Calculated properties

KTl2TiCl6 (P-1) | r2SCAN+U+rVV10 shifted to the HSE06 gap | static refractive index n(0): 1.87 | high-frequency relative permittivity: 3.51 | real part of the complex refractive index at 589 nm: 1.92 | optical birefringence (λ → ∞): 0.022 | optical anisotropy Δn (589 nm): 0.027 | direct optical absorption onset E_onset at 1 μm⁻¹: 4.19 eV